Computed values

crystal  symmetry  case  theory  remark  result
Sn at the (10-12)[1-210] symmetric tilt grain boundary in hcp Ru  -  one solute atom per 0.69 nm²  DFT-PBEsol  only its sign in r2SCAN was checked against measurements  Rice-Wang change in the work of separation per solute atom (negative if embrittling) (solute at its most stable site on either fracture surface) -2.47 eV
clean W(110) surface  -  reaction [C2H5O]* + Mo(PhEt)2 → [C2H5O]Mo(PhEt)* + PhEt (Mo(PhEt)2 = bis(ethylbenzene)molybdenum) at a full inhibitor layer of ethanol (bound by EtOH → C2H5O* + ½ H2; 6.7 per nm²), less one molecule per cell,, surface cell area 1.48 nm², p = 10 Pa  transition-state theory on rev-vdW-DF2//r2SCAN+rVV10  not checked against measurements; from a constrained structure, not a true saddle; the reference layer relaxed to a lower form; with estimated vibrations  log10 of the rate constant of the reaction from the adsorbed state in s⁻¹ (250 °C) -15.9
sulfur–osmium neutral-atom pair in isolation  -  ΔE = E_pair − ΣE_atom, lowest electronic state identified  scalar-relativistic ωB97M-V  not checked against measurements  interaction energy (0.7 Å apart) 546.6 eV; interaction energy (0.8 Å apart) 331.9 eV; interaction energy (0.9 Å apart) 202.7 eV
reaction Ti(CH3)2Cp2* → Ti(CH3)Cp2* + CH3* on Si-terminated C54-TiSi2(111) precovered with 8.8 Si per nm²  -  supercell area of 1.82 nm²  harmonic transition-state theory on rev-vdW-DF2  this method missed its lab check on clean surfaces' barriers; the search may have missed a lower arrangement of the layer; may be too fast, as any rise to the separated fragments isn't counted  log10 of the reaction probability per collision from the gas (300 °C) -0.1
Al9Ni2Sr  P6/mmm  cell and coordinates from the r²SCAN meta-GGA  DFT-PBEsol  -  ballistic conductance per area (across the (0001) plane) 0.448 ×10¹⁵ S/m²; ballistic conductance per area (across the (10-10) plane) 0.376 ×10¹⁵ S/m²; ballistic conductance per area (across the (11-20) plane) 0.376 ×10¹⁵ S/m²; ballistic conductance per area (across the (10-11) plane) 0.441 ×10¹⁵ S/m²
silanol-terminated SiO2(101) in the α-cristobalite structure, α_OH = 4.9 OH/nm² (single silanols only)  -  reaction O-InMe2* + H2O → O-InMe(OH)* + CH4 (co-reactant's ligand exchange; following O-H* + InMe3 → O-InMe2* + CH4; the grafted In is bonded to one O and one OH of the surface), 1.63 nm² supercell  transition-state theory on ωB97M-V//r2SCAN+rVV10  r2SCAN+rVV10 missed its lab check on barriers  log10 of the rate constant of crossing the barrier in s⁻¹ (from the adsorbed state, 300 °C) 3.1; log10 of the rate constant of crossing the barrier in s⁻¹ (from the adsorbed state, 400 °C) 4.6
Si  -  Ca_Si, defect charge +1, spin moment 1 μ_B, off-site Ca configuration, scattering by free carriers excluded  r2SCAN + T-matrix and Boltzmann transport  this method missed its lab check on dopants that give free carriers; leaves out scattering by the defect's spin or reorientation; rough, as its spin state depends on the k-points; rough, as an atom is too loosely held to be harmonic; its structure depends on the supercell's size  threshold defect concentration (lowering the lattice thermal conductivity at 300 K by 10%) 1.5e+18 cm⁻³; threshold defect concentration (lowering the lattice thermal conductivity at 300 K by 50%) 2.6e+19 cm⁻³
gas-phase reaction InMe2(OCH2CF3) → InMe2 + OCH2CF3  -  -  a collision-limit estimate on CCSD(T)//PBE0-D3(BJ)  not checked against measurements  log10 of an upper bound on the high-pressure rate constant in s⁻¹ (200 °C) -21.1; log10 of an upper bound on the high-pressure rate constant in s⁻¹ (300 °C) -14.0; log10 of an upper bound on the high-pressure rate constant in s⁻¹ (400 °C) -8.9
monoclinic ZrO2, space group P21/c, with Al on 6.25% and Ta on 6.25% of cation sites  -  fully relaxed, single Zr28Al2Ta2O64 SQS  DFT-HSE06  -  mean static permittivity (at fixed strain) 19.5; lowest principal static permittivity (at fixed strain) 16.5; middle principal static permittivity (at fixed strain) 20.2; highest principal static permittivity (at fixed strain) 21.9
amorphous Al2O3 with 7.2 OH per nm²  -  inhibitor layer of iodoethane (bound by EtI + H* → C2H5* + HI), 1.11 nm² cell  HSE06-D3(BJ)//r2SCAN+rVV10  r2SCAN+rVV10 missed its lab check on layers' densities and losses; one patch of a glass that a learned potential made; the full layer is unfavourable at 200 °C and 100 Pa; the slab has a lower form  saturation coverage (until sites run out or further molecules gain over 0.6 eV less than the first) 4.5 molecules per nm²
a regular Si-Si bond with added H and OH near the interface of nitrided SiO2 on Si(001)  -  1.2 Å into the Si from interface 1  TASK  one site in one model; shallow levels aren't counted; a lower structure may be missing  stable charge across the gap of Si 0.00 e
bond cleavage in isolated Ti(CF3)Cl3⁻ giving TiCl3 + CF3⁻  -  -  ωB97M-V//ωB97X-D3(BJ)  not checked against measurements  dissociation energy at 0 K 3.35 eV
Zn(HO2)2(H2O)3(aq) + HO2⁻ = Zn(HO2)3(H2O)2⁻ + H2O  -  ligand, in any protonation state: peroxide  ωB97M-V/SMD//B3LYP-D4 with no outer waters  this method missed its lab check; the method's mean absolute error on like measurements is 8.1 log units  log10 of the binding constant at 25 °C 7.6; standard Gibbs energy of reaction at 25 °C -43.3 kJ/mol
chromium–iron neutral-atom pair in isolation  -  b = 0 trajectory on the lowest electronic state found, as a function of relative translational energy  scalar-relativistic PBE0  not checked against measurements  distance of closest approach (at 1000 eV) 0.510 Å; distance of closest approach (at 3000 eV) 0.3498 Å
amorphous Si3N4 with 4.3 NH2 and 4.3 NH per 100 Å² of surface  -  reaction N-H* + HfCp(NMe2)3 → N-Hf(C5H5)(NMe2)2* + HNMe2 (HfCp(NMe2)3 = (cyclopentadienyl)tris(dimethylamido)hafnium) at a full inhibitor layer of butyltrihydroxysilane (bound by Si(nBu)(OH)3 + NH2* → SiC4H11O3* + NH3; 3.4 per nm²), less one molecule per cell,, surface cell area 1.16 nm², p = 10 Pa  transition-state theory on optB88-vdW//r2SCAN+rVV10  not checked against measurements; an unconfirmed saddle; its edge-sharing tetrahedra may be unusually reactive; one patch of a glass that a learned potential made; the reference layer relaxed to a lower form; the slab has a lower form; with estimated vibrations  log10 of the net rate per site in s⁻¹, ignoring competing reactions (150 °C) -19.8; log10 of the net rate per site in s⁻¹, ignoring competing reactions (250 °C) -15.1; log10 of the net rate per site in s⁻¹, ignoring competing reactions (350 °C) -13.3
polar orthorhombic (Pca21) HfO2  -  (001) film at +3% biaxial strain, uniform polarization reversal with the polar and spacer layers swapping roles  DFT-PBEsol  the same calculation in r2SCAN+rVV10 missed its lab check; real films switch at far lower fields  intrinsic coercive field from the path's steepest slope (forward) 9.1 MV/cm; intrinsic coercive field from the path's steepest slope (backward) 9.0 MV/cm
GaN  -  Ir_i, net magnetization 0 μB (q = +3), 1 μB (q = +2), metastable geometry for q = +2  r2SCAN + one-dimensional multiphonon theory with HSE06 coupling  one charge is never the lowest (negative U); the carrier changes its orbital on the way; from an extrapolated curve; other routes probably dominate; such values missed their lab check badly, and real capture can be far faster  direct multiphonon capture cross-section at 300 K (electron capture at charge +3) 3.4e-15 cm²
amorphous InGaZnO4 (cooled at 3 K/ps)  -  O atom (bonded to 2 In and 1 Zn; 3.26 Å from the defect) at an O vacancy (charge 0; the missing O was bonded to 1 In, 1 Ga and 2 Zn; nearest metals Ga at 1.6 Å, Zn at 1.9 Å, Zn at 2.5 Å, In at 2.5 Å and Ga at 3.5 Å)  HSE06 on r2SCAN geometries  such values missed their lab check; a learned potential made the glass  quadrupole coupling C_Q of ¹⁷O 5.81 MHz
porous organosilicate glass (SiCOH) with two methyl groups to three Si (modelled as Si27C18O45H54)  -  one HF molecule, at one cell's lowest site, centred 2.62 Å from the nearest atom of the undisturbed glass, closest contact H to O 1.66 Å  rev-vdW-DF2 on r2SCAN+rVV10 geometries  not checked against measurements; the glass is a bond-switching model  solution energy (from the free gas, negative if bound) -0.48 eV
amorphous gallium-zinc oxide (1:5 Ga:Zn)  -  O atom (of those within 4 Å) whose 1s level changes most at an O vacancy holding one H (charge -1; with two electrons trapped on metals)  HSE06 on r2SCAN geometries  such values missed their lab check; a learned potential made the glass; some sites may ionize in a larger cell; most sites are probably less stable than at charge +1  size of the quadrupole coupling C_Q of ¹⁷O (mean over 6 sites) 2.99 MHz; size of the quadrupole coupling C_Q of ¹⁷O (lowest of 6 sites) 1.09 MHz; size of the quadrupole coupling C_Q of ¹⁷O (highest of 6 sites) 4.22 MHz; scatter (1σ) of the size of the quadrupole coupling C_Q of ¹⁷O (over 6 sites) 1.33 MHz
NbSi2  P6222  freestanding NW (wire axis ∥ [2-1-10], D = 0.48 nm), 6-atom Nb2Si4 repeat unit, axial transport at 300 K  DFT-r2SCAN  not checked against measurements; partly reconstructed from the ideal cut  ballistic conductance (Fermi level shifted by -0.2 eV) 0.982 G₀; ballistic conductance (Fermi level shifted by -0.1 eV) 0.548 G₀; ballistic conductance (Fermi level shifted by +0.1 eV) 0.451 G₀; ballistic conductance (Fermi level shifted by +0.2 eV) 2.70 G₀
P42/nmc tetragonal Hf0.5Zr0.5O2, Ga on 12.5% of cation sites, compensating O vacancies on 3.12% of O sites  -  polar-phase (001) in-plane lattice, ε_∥ = -2%, this phase in its lowest-energy epitaxial orientation, single quasirandom Hf14Zr14Ga4O62 supercell  r2SCAN+rVV10  the tetragonal cell is distorted, and is tetragonal only on average  mean Born effective charge of Ga 3.32 e; mean Born effective charge of Hf 5.19 e; mean Born effective charge of Zr 5.28 e; mean Born effective charge of O -2.58 e
HfO2:Ba (3.12 cat%) in the monoclinic P21/c phase with compensating V_O on 1.56% of sites  -  polar-phase (111) in-plane lattice, ε_∥ = -1%, this phase in its lowest-energy epitaxial orientation, single quasirandom Hf31BaO63 supercell  r2SCAN+rVV10  -  volume per cation site 34.85 Å³; mean in-plane stress (positive if tensile) -0.6 GPa
F-covered bixbyite In2O3(111) with 3.4 F atoms per nm²  -  reaction InCl* + 2 F* → In vacancy + InF2Cl(g) at a top In atom (originally bonded to 3 O and 3 F), 1.78 nm² supercell  rev-vdW-DF2//r2SCAN+rVV10  not checked against measurements  desorption energy of the etch product 5.28 eV